Relaxed structures from a DFT study of interstitial Zn at the As core of the 90° Shockley partial in AlAs (F-43m)

They can include metastable forms and reference structures, such as a clean host or a free molecule. Learned potentials proposed many of the starting structures, and made any amorphous part.

The defect in the dipole's cell (Al288As288Zn, charge +3, net moment 3 μB), relaxed in r2SCAN:
577
Lattice="19.6482 -19.728 0.0167 22.0094 19.728 -0.0284 0 0 16.0645" pbc="T T T"
Al 22.736 -16.018 0.016
As 22.633 -13.559 0.01
Al 18.015 -12.736 0.008
As 10.991 -10.27 0.017
As 17.982 -10.272 0.006
As 24.897 -10.244 0.005
Al 20.305 -9.453 0.007
As 20.342 -6.989 0.006
As 27.23 -6.99 0.009
Al 22.662 -6.161 0.007
Al 29.54 -6.208 0.028
Al 8.618 -6.129 0.014
As 8.535 -3.663 0.017
As 22.792 -3.695 0.006
As 29.607 -3.739 0.026
Al 3.826 -2.865 0.01
Al 18.208 -2.882 0.002
Al 25.117 -2.867 0.005
As 18.552 -0.434 -0.006
Al 1.121 0.419 0.011
As 35.486 2.826 -0.014
As 21.186 2.874 0.001
Al 23.516 3.72 -0.001
Al 16.67 3.753 0
As 30.651 6.125 0.022
As 16.736 6.191 0.006
As 23.629 6.174 0.003
Al 19.039 7.001 0.001
Al 25.958 6.989 0.004
Al 32.993 6.974 -0.01
As 12.152 9.442 -0.003
As 19.064 9.449 0.003
As 26.002 9.451 0.002
Al 14.463 10.211 0.018
Al 21.365 10.283 -0.005
Al 28.326 10.284 0.005
As 14.445 12.65 0.048
As 21.331 12.741 -0.014
As 28.307 12.75 -0.008
Al 16.733 13.478 -0.016
Al 23.638 13.566 -0.016
As 3.463 -0.417 0.077
Al 7.993 0.434 0.063
Al 30.638 3.651 0.064
Al 31.933 -3.036 0.19
Al 14.054 0.639 0.166
As 32.506 -0.625 0.639
Al 11.508 0.649 1.539
As 34.785 -0.63 1.713
As 12.25 -3.607 1.871
Al 24.346 0.422 1.938
As 10.955 2.987 1.942
As 16.99 -16.85 2.001
Al 19.303 -16.014 2.015
As 19.178 -13.558 2.015
As 26.063 -13.515 1.998
Al 14.492 -12.763 2.011
Al 21.489 -12.733 2.018
As 14.481 -10.284 2.01
As 21.455 -10.274 2.014
As 28.333 -10.257 2.005
Al 16.819 -9.456 2.015
Al 30.645 -9.502 2.017
Al 9.828 -9.412 2.028
Al 23.76 -9.441 2.016
As 30.64 -7.068 2.028
As 16.859 -6.985 2.019
As 23.794 -6.983 2.014
As 9.839 -6.92 2.021
Al 19.198 -6.17 2.015
Al 26.103 -6.172 2.015
Al 12.189 -6.096 1.956
As 5.045 -3.67 2.025
As 19.329 -3.704 2.019
As 26.211 -3.708 2.015
Al 35.177 -3.061 1.986
Al 14.674 -2.857 1.979
Al 21.671 -2.867 2.01
Al 28.52 -2.91 2.03
As 15.175 -0.428 2.046
As 21.995 -0.412 1.988
As 28.865 -0.445 1.992
Al 17.489 0.422 2.004
Al 39.35 0.427 1.957
As 4.232 2.871 2.002
As 17.746 2.872 2.006
As 24.685 2.873 2.004
Al 34.216 3.599 1.984
Al 20.058 3.711 2.006
Al 27.039 3.686 1.955
Al 6.483 3.77 1.973
Al 13.229 3.829 2.003
As 27.138 6.146 2.016
As 34.158 6.087 1.988
As 20.168 6.165 2.008
As 13.29 6.252 2.01
Al 8.702 7.035 1.965
Al 15.604 6.998 2.016
Al 22.477 7.005 2.007
Al 29.479 6.974 2.024
As 15.614 9.435 2.029
As 22.52 9.463 2.005
As 29.511 9.452 2.014
Al 17.911 10.255 2.011
Al 24.836 10.293 2.004
As 17.877 12.706 2.006
As 24.817 12.755 1.996
Al 20.167 13.547 1.994
Al 27.136 13.593 2.001
As 20.056 16.004 1.975
Al 22.342 16.848 1.977
As 22.021 19.304 1.985
Al 32.951 -6.343 2.095
Al 7.366 -2.796 2.057
Al 4.666 0.43 2.056
As 31.783 2.797 2.102
As 32.935 -3.92 2.191
As 7.061 -0.342 2.18
Al 31.158 0.413 2.364
As 11.809 -0.423 3.74
Al 11.177 -2.812 3.934
As 38.145 -0.43 3.903
Al 35.764 0.385 3.852
As 20.454 -16.853 4.022
Al 22.752 -16.018 4.031
As 15.68 -13.576 4.016
As 22.635 -13.563 4.025
Al 18.011 -12.745 4.021
Al 24.928 -12.726 4.022
As 10.994 -10.28 4.031
As 17.981 -10.283 4.02
As 24.891 -10.274 4.022
Al 20.305 -9.459 4.021
Al 27.191 -9.466 4.017
Al 13.322 -9.418 4.011
As 20.344 -6.997 4.019
As 27.197 -7.021 4.026
As 13.339 -6.928 3.994
Al 29.508 -6.284 4.036
Al 22.661 -6.165 4.021
Al 15.697 -6.14 4.02
Al 8.682 -6.029 4.032
As 29.541 -3.846 4.03
As 36.302 -3.778 4.027
As 15.793 -3.665 4.026
As 22.786 -3.704 4.019
As 8.71 -3.509 4.038
Al 3.808 -2.871 4.023
Al 18.177 -2.87 4.018
Al 25.105 -2.882 4.019
As 3.488 -0.416 4.03
As 18.519 -0.419 4.047
As 25.352 -0.423 3.986
Al 1.155 0.424 4
Al 14.076 0.43 4.045
Al 20.871 0.423 4.01
Al 27.662 0.364 3.959
As 35.466 2.832 3.963
As 14.323 2.884 3.978
As 21.186 2.873 4.011
As 7.555 3.017 4.007
Al 16.625 3.705 4.01
Al 23.516 3.717 4.006
Al 37.819 3.693 3.975
Al 9.835 3.825 3.982
As 16.72 6.154 4.02
As 23.634 6.176 4.011
As 9.851 6.258 3.967
Al 12.147 7.041 4.012
Al 19.024 6.98 4.015
Al 25.959 7.008 4.011
Al 33.005 6.963 3.999
As 19.056 9.432 4.015
As 12.149 9.471 4.019
As 26.018 9.474 4.008
Al 14.468 10.212 4.045
Al 21.357 10.273 4.012
Al 28.348 10.318 4.016
As 21.324 12.731 4.003
As 28.36 12.802 4.005
Al 16.732 13.494 4.021
Al 23.63 13.56 4.001
As 23.515 16.018 3.988
Al 18.9 16.843 3.973
As 28.209 2.839 4.067
Al 30.65 3.707 4.053
As 30.644 6.154 4.071
As 14.456 12.644 4.082
Al 31.812 -3.061 4.185
Al 8.041 0.623 4.28
As 31.596 -0.645 4.513
Al 10.362 0.644 5.384
As 34.926 -0.494 5.938
Al 39.323 0.414 5.928
As 10.972 2.963 5.944
As 16.967 -16.86 6.017
Al 19.291 -16.026 6.028
As 19.17 -13.567 6.031
As 26.063 -13.513 6.045
Al 14.517 -12.745 6.027
Al 21.484 -12.74 6.033
As 14.486 -10.273 6.017
As 21.45 -10.28 6.031
As 28.339 -10.255 6.024
Al 16.824 -9.456 6.025
Al 30.647 -9.483 6.045
Al 9.828 -9.416 6.039
Al 23.755 -9.445 6.027
As 16.861 -6.989 6.018
As 23.786 -6.987 6.032
As 9.84 -6.924 6.036
Al 19.198 -6.174 6.024
Al 26.095 -6.178 6.035
Al 12.188 -6.093 6.021
As 5.02 -3.702 6.023
As 19.323 -3.712 6.018
As 26.195 -3.713 6.043
As 12.245 -3.599 6.022
Al 35.163 -2.968 6.03
Al 21.66 -2.874 6.022
Al 7.33 -2.821 6.032
As 28.735 -0.519 5.976
As 21.967 -0.42 6.018
Al 24.282 0.434 6.008
Zn 29.702 1.675 5.989
As 4.225 2.877 6.032
As 17.73 2.864 6.021
As 24.646 2.882 6.025
Al 20.052 3.7 6.019
Al 26.973 3.74 6.035
Al 34.389 3.68 6.016
Al 6.484 3.771 6.04
Al 13.243 3.769 5.969
As 34.179 6.13 6.018
As 13.287 6.206 6.004
As 20.164 6.157 6.022
As 27.114 6.186 6.031
Al 8.707 7.032 5.989
Al 15.595 6.984 6.028
Al 22.475 6.995 6.02
As 22.517 9.453 6.018
As 29.505 9.466 6.033
Al 17.913 10.241 6.024
Al 24.833 10.279 6.017
As 17.886 12.689 6.02
As 24.807 12.739 6.008
Al 20.168 13.552 6.009
Al 27.125 13.569 6.008
As 20.055 16.014 5.988
Al 22.344 16.855 5.993
As 22.03 19.314 5.97
As 30.648 -7.045 6.054
Al 32.955 -6.297 6.104
Al 28.528 -3.004 6.052
Al 14.652 -2.839 6.057
As 6.806 -0.412 6.139
Al 4.515 0.421 6.082
Al 17.382 0.421 6.061
Al 29.455 6.996 6.064
As 15.613 9.424 6.05
As 32.934 -3.858 6.174
As 14.992 -0.381 6.15
As 31.906 2.808 6.184
Al 32.694 0.377 6.42
As 10.356 -0.393 7.703
Al 10.86 -2.819 7.949
Al 36.023 0.384 7.912
Al 9.868 3.802 7.949
As 20.441 -16.856 8.039
Al 22.736 -16.018 8.048
As 15.682 -13.566 8.04
As 22.634 -13.559 8.042
Al 18.012 -12.739 8.04
Al 24.918 -12.69 8.037
As 10.986 -10.282 8.049
As 17.976 -10.277 8.038
As 24.897 -10.242 8.037
Al 20.3 -9.458 8.038
Al 13.324 -9.448 8.031
Al 27.204 -9.441 8.031
As 13.364 -6.973 8.008
As 20.332 -6.996 8.038
As 27.23 -6.986 8.041
Al 15.713 -6.17 8.031
Al 22.649 -6.17 8.039
Al 8.618 -6.13 8.046
As 36.304 -3.805 8.022
As 8.535 -3.664 8.048
As 15.84 -3.706 8.027
As 22.761 -3.708 8.037
Al 3.826 -2.865 8.041
Al 18.201 -2.887 8.032
Al 25.076 -2.884 8.043
As 18.543 -0.438 8.025
As 25.336 -0.425 8.034
As 38.318 -0.44 7.984
Al 1.122 0.418 8.043
Al 20.862 0.423 8.023
Al 27.655 0.37 8.007
As 28.197 2.833 8.005
As 35.479 2.814 8.042
As 7.633 2.891 8.021
As 21.178 2.872 8.031
As 14.348 3.032 8.02
Al 23.504 3.72 8.036
Al 37.819 3.704 8.01
Al 16.672 3.75 8.031
As 9.852 6.234 7.99
As 16.738 6.188 8.037
As 23.623 6.175 8.034
Al 12.155 7.007 8.013
Al 19.041 6.998 8.032
Al 25.946 7 8.044
Al 32.988 6.96 8.04
As 12.156 9.44 8.023
As 19.065 9.448 8.035
As 25.998 9.459 8.033
Al 21.366 10.281 8.027
Al 28.324 10.284 8.043
As 21.331 12.739 8.019
As 28.306 12.749 8.024
Al 16.735 13.477 8.026
Al 23.637 13.566 8.017
As 23.527 16.025 8.003
Al 18.911 16.821 8.007
Al 29.542 -6.215 8.06
As 29.625 -3.745 8.083
As 3.463 -0.417 8.108
Al 7.993 0.434 8.094
As 30.634 6.129 8.068
Al 14.462 10.223 8.058
As 14.441 12.666 8.099
Al 31.943 -3.025 8.239
Al 14.06 0.637 8.196
Al 30.62 3.669 8.196
As 32.479 -0.611 8.735
Al 11.51 0.648 9.569
As 34.779 -0.623 9.768
As 12.249 -3.609 9.903
As 16.987 -16.849 10.04
Al 19.302 -16.014 10.048
As 19.177 -13.559 10.047
As 26.063 -13.517 10.028
Al 21.488 -12.736 10.049
As 14.475 -10.29 10.044
As 21.451 -10.278 10.045
As 28.335 -10.261 10.034
Al 16.814 -9.461 10.049
Al 30.65 -9.513 10.045
Al 23.756 -9.447 10.048
As 23.785 -6.99 10.045
Al 19.19 -6.175 10.048
Al 26.094 -6.184 10.047
Al 12.188 -6.098 9.988
As 26.183 -3.721 10.043
Al 35.165 -3.054 10.038
Al 14.673 -2.859 10.012
Al 21.65 -2.873 10.049
As 28.787 -0.465 9.981
Al 17.49 0.419 10.04
Al 24.254 0.437 10.046
Al 39.366 0.431 10.007
As 4.232 2.87 10.034
As 17.746 2.868 10.039
As 24.665 2.879 10.039
As 10.956 2.986 9.973
Al 34.203 3.59 10.049
Al 20.058 3.708 10.042
Al 6.483 3.768 10.004
Al 13.23 3.828 10.035
As 34.148 6.079 10.033
As 20.168 6.162 10.041
As 27.129 6.154 10.042
As 13.29 6.251 10.041
Al 8.703 7.031 9.995
Al 15.605 6.996 10.047
Al 22.477 7.004 10.043
As 22.521 9.462 10.037
Al 17.913 10.252 10.045
Al 24.836 10.293 10.04
As 17.881 12.702 10.043
As 24.817 12.756 10.029
Al 20.17 13.544 10.03
Al 27.136 13.594 10.034
As 20.062 16.002 10.015
Al 22.347 16.847 10.013
As 22.032 19.303 10.023
Al 14.484 -12.769 10.05
Al 9.826 -9.415 10.063
As 30.647 -7.082 10.053
As 16.852 -6.99 10.051
As 9.838 -6.922 10.052
Al 32.941 -6.309 10.146
As 5.045 -3.669 10.056
As 19.313 -3.71 10.053
Al 28.486 -2.929 10.063
Al 7.366 -2.796 10.089
As 15.174 -0.429 10.079
As 21.931 -0.415 10.051
Al 4.667 0.429 10.088
Al 27.022 3.697 10.092
Al 29.474 6.968 10.092
As 15.616 9.433 10.06
As 29.509 9.447 10.051
As 7.062 -0.342 10.212
As 31.762 2.771 10.191
As 32.904 -3.871 10.279
Al 31.041 0.4 10.459
As 11.81 -0.423 11.771
As 38.143 -0.427 11.938
Al 35.768 0.414 11.893
Al 27.184 -9.487 12.047
Al 13.318 -9.419 12.046
As 13.338 -6.928 12.027
As 29.488 -3.917 12.044
Al 25.091 -2.882 12.05
Al 11.178 -2.812 11.966
As 25.369 -0.423 12.034
Al 1.162 0.424 12.038
Al 27.677 0.403 11.963
As 14.323 2.884 12.011
As 35.462 2.855 12.024
As 7.555 3.017 12.039
Al 16.626 3.702 12.043
Al 37.807 3.699 12.011
Al 9.835 3.823 12.014
As 23.634 6.18 12.048
As 9.85 6.256 11.999
Al 12.147 7.038 12.045
Al 19.026 6.978 12.048
Al 32.989 6.958 12.049
As 19.058 9.429 12.047
As 26.02 9.473 12.043
Al 21.359 10.271 12.046
As 21.328 12.728 12.037
As 28.36 12.804 12.037
Al 23.633 13.559 12.035
As 23.52 16.017 12.022
Al 18.9 16.846 12.007
As 20.453 -16.854 12.055
Al 22.751 -16.021 12.063
As 15.682 -13.57 12.051
As 22.632 -13.567 12.057
Al 18.011 -12.743 12.053
Al 24.925 -12.735 12.053
As 10.99 -10.282 12.064
As 17.981 -10.281 12.052
As 24.884 -10.286 12.053
Al 20.303 -9.46 12.053
As 20.341 -6.998 12.051
As 27.183 -7.049 12.054
Al 29.498 -6.338 12.058
Al 22.656 -6.167 12.052
Al 15.695 -6.141 12.055
Al 8.682 -6.029 12.064
As 36.303 -3.776 12.064
As 15.79 -3.665 12.061
As 22.776 -3.706 12.051
As 8.71 -3.509 12.07
Al 3.812 -2.871 12.056
Al 18.174 -2.871 12.058
As 3.493 -0.416 12.064
As 18.504 -0.419 12.096
Al 14.076 0.43 12.079
Al 20.85 0.425 12.077
As 28.207 2.829 12.077
As 21.184 2.874 12.051
Al 23.515 3.722 12.053
As 30.644 6.108 12.109
As 16.721 6.151 12.051
Al 25.963 7.004 12.053
As 12.149 9.468 12.052
Al 14.468 10.21 12.074
Al 28.348 10.319 12.051
As 14.457 12.643 12.111
Al 16.733 13.495 12.055
Al 30.616 3.629 12.183
Al 31.704 -3.049 12.274
Al 8.04 0.622 12.312
As 31.177 -0.627 12.789
Al 10.361 0.644 13.416
As 28.881 -0.619 13.831
As 34.837 -0.484 13.922
As 16.968 -16.857 14.047
As 14.495 -10.259 14.05
Al 28.467 -3.04 14.045
Al 35.141 -2.95 14.047
Al 39.323 0.418 13.96
As 10.971 2.963 13.977
Al 13.242 3.769 14.002
As 13.286 6.206 14.038
As 34.201 6.159 14.049
Al 8.706 7.027 14.022
As 17.889 12.686 14.049
As 24.809 12.737 14.042
Al 20.17 13.552 14.04
Al 27.126 13.57 14.04
As 20.059 16.014 14.017
Al 22.346 16.856 14.025
As 22.029 19.315 14.003
Al 19.289 -16.025 14.06
As 19.17 -13.567 14.063
As 26.062 -13.515 14.077
Al 14.521 -12.727 14.059
Al 21.482 -12.744 14.065
As 21.445 -10.285 14.063
As 28.337 -10.261 14.057
Al 23.749 -9.456 14.059
Al 30.645 -9.49 14.08
Al 9.827 -9.413 14.07
Al 16.83 -9.446 14.058
As 30.642 -7.054 14.088
As 16.867 -6.981 14.051
As 23.774 -7.002 14.062
As 9.84 -6.921 14.068
Al 32.949 -6.304 14.126
Al 19.204 -6.168 14.058
Al 26.082 -6.21 14.064
Al 12.188 -6.091 14.053
As 26.156 -3.757 14.063
As 5.021 -3.702 14.056
As 19.332 -3.707 14.054
As 12.244 -3.598 14.056
Al 21.67 -2.869 14.061
Al 7.331 -2.822 14.065
Al 14.651 -2.838 14.093
As 21.998 -0.417 14.063
Al 4.517 0.421 14.116
Al 17.372 0.424 14.105
Al 24.325 0.438 14.056
As 4.224 2.876 14.064
As 17.73 2.865 14.058
As 24.663 2.886 14.059
Al 20.052 3.703 14.058
Al 27.014 3.707 14.055
Al 34.284 3.697 14.065
Al 6.484 3.769 14.072
As 20.164 6.159 14.058
As 27.125 6.167 14.062
Al 15.595 6.98 14.058
Al 22.476 6.996 14.056
Al 29.466 6.99 14.087
As 15.615 9.419 14.076
As 22.518 9.453 14.053
As 29.507 9.464 14.063
Al 17.914 10.239 14.055
Al 24.836 10.276 14.052
As 32.921 -3.864 14.193
As 6.807 -0.413 14.172
As 14.984 -0.38 14.187
As 31.95 2.832 14.183
Al 32.62 0.448 14.445
As 10.356 -0.392 15.736
Al 35.981 0.389 15.895
As 13.368 -6.966 16.041
As 36.302 -3.802 16.029
Al 10.86 -2.818 15.982
As 25.544 -0.417 15.999
As 38.286 -0.437 15.997
Al 27.934 0.408 15.98
As 28.248 2.852 16.031
Al 37.813 3.706 16.038
Al 9.867 3.802 15.982
As 9.85 6.234 16.025
Al 12.153 7.008 16.048
As 23.528 16.025 16.036
Al 18.906 16.826 16.027
As 20.441 -16.855 16.071
As 15.687 -13.562 16.068
Al 24.917 -12.691 16.07
Al 13.329 -9.44 16.061
Al 27.204 -9.443 16.064
Al 15.718 -6.165 16.064
As 15.845 -3.702 16.06
Al 20.875 0.424 16.054
As 7.632 2.891 16.055
As 14.346 3.033 16.053
